According to r²SCAN+D3(BJ), In₂Ga₃PAs₄ in R3m, rhombohedral (remark: doubtful: it includes the strain energy of another functional's geometry) has a heat of formation of -0.39 eV/atom.

According to DFT (PBEsol), Zn_Al in In₃AlO₆ in R3, rhombohedral (1/4 substitution) (remark: doubtful: it includes the strain energy of another functional's geometry) has a ΔE_sub of 5.79 eV.

At the DFT (PBE) level, Ba_Sr in cubic strontium titanium oxide in Pm-3m, cubic (1/8 substitution) (remark: doubtful: it includes the strain energy of another functional's geometry) shows a ΔE_sub of 0.29 eV.

At the DFT (PBE) level, Va_Zr[0] (site 2 of 4) in Zr₈CN₇ in P-1, triclinic (cell size N_atoms = 32) shows a DOS within ~0.4 eV of EF of 0.275 states/eV per atom.

According to DFT (r2SCAN), Li_P[0] in KLi₂PS₄ in I-42m, tetragonal (cell size N_atoms = 32) has an average outward displacement of the defect's nearest neighbors of -0.084 Å and a maximum atomic displacement in the host lattice of 0.917 Å.

According to DFT (PBEsol), SnSiO4 in Pmn21 has a CBM effective mass of 0.29 mₑ.

At the DFT (PBEsol) level, the CdHgSTe (11-20) surface in R3m, rhombohedral (film thickness 8.7 Å) shows a VBM depth below vacuum of 5.38 eV.

At the DFT (r2SCAN) level, CaCuP in P6₃/mmc, hexagonal shows an average volume per atom of 18.3 A^3/atom.

At the DFT (PBEsol) level, CSi11 in Pmm2 shows a computed energy gap of 0.00 eV.

According to rigid-ion Morse (force field), the (100) surface of theta-Al2O3 in C2/m (17.0 Å film) has a surface energy of 1.73 J/m^2. In the lab, Al2O3 (phase not stated) shows a mean surface energy of 0.905 J/m² (face).

At the DFT (PBEsol) level, Pb_Na (7-fold site) in Na₄MnFeCl₈ in P2/m, monoclinic (doped with 12.5% lead) shows a total magnetization of the cell of 17 μB and a maximum local spin moment of 4.266 μB.

At the PBE+D3(BJ) level, a two-dimensional (2D) nanosheet of tantalum(IV) telluride in P6₃/mmc, hexagonal (1 layer thick) shows an average nearest-neighbour interatomic distance of 2.794 Å, a z_max − z_min of the atomic positions of 3.703 Å and a cell parameter a of 3.625 Å.

At the DFT (r2SCAN) level, zinc-blende SiGe in F-43m shows a maximum phonon frequency at Γ (simulation cell) of 414.8 cm⁻¹ and a ΔH_mix from the Fd-3m end members Si and Ge of 13.78 meV/atom.

At the DFT (PBE) level, Bi_Cd (site 3 of 3) in Cd₃Hg₂Te₅ in Cm, monoclinic (1/9 substitution) (remark: doubtful) shows a ΔE_sub of 1.57 eV.

At the r²SCAN+D4 level, a sheet of BiSbSeTe2 in C2/m (2 layers) shows a VBM depth below vacuum of 5.14 eV.

At the DFT (PBE) level, Sb substituting for Hf in HfSnO4 in I41/amd (1 in 4) shows a ΔE_sub of 7.29 eV.

According to DFT (PBEsol), Si_Sb (site 4 of 5) in In₆PSb₅ in Pm, monoclinic (1/10 substitution) has a cell parameter a of 7.751 Å, a cell length b of 4.495 Å, a c of 11.11 Å, an average distance from the dopant site to its 4 nearest neighbors of 2.606 Å and a relative change in volume per atom of -2.211 %.

At the vdW-DF-cx level, RuFe in Pm-3m, cubic shows a DOS within ~0.2 eV of EF of 1.427 states/eV per atom, a mean Fermi speed of 3.642 10⁵ m/s, a spin polarization near EF of -16.60 % and a maximum local spin moment of 2.469 μB.

At the DFT (PBEsol) level, Pb_In (site 3 of 3) in In₅P₃As₂ in Cm, monoclinic (1/15 substitution) shows a ΔE_sub of 1.29 eV.

According to DFT (r2SCAN), the B₂NP (11-20) surface in R3m, rhombohedral (film thickness 10.1 Å) (remark: doubtful: it includes the strain energy of another functional's geometry) has a surface energy of 0.43 J/m^2.

According to DFT (PBEsol), Ti3NbC2 in Imm2 has a heat of formation of -0.66 eV/atom.

According to DFT (LDA), the (110) surface of zinc-blende CdTe in F-43m (6.8 Å film) has a computed energy gap of 1.46 eV. In experiments on bulk CdTe (zinc blende, F-43m), the band gap is 1.5 eV.

According to DFT (LDA), Va_Ni[0] in Fe₃CoPtNi in P3m1, trigonal (cell size N_atoms = 36) has a DOS within ~0.4 eV of EF of 1.037 states/eV per atom, a spin polarization near EF of -9.37 %, a total magnetization of the cell of 58.11 μB and a maximum local spin moment of 2.626 μB.

According to DFT (PBE), Va_C[0] in 2H-carborundum in P6₃mc, hexagonal (cell size N_atoms = 36) has an average outward displacement of the defect's nearest neighbors of -0.029 Å and a maximum atomic displacement in the host lattice of 0.054 Å.